Simulation summary

r²SCAN gives tetragonal SrRhC2 in P41 an optical reflectivity R at 450 nm of 37 %, an optical reflectivity R at 550 nm of 35 %, an optical reflectivity R at 633 nm of 32 % and an optical reflectivity R at 650 nm of 32 %.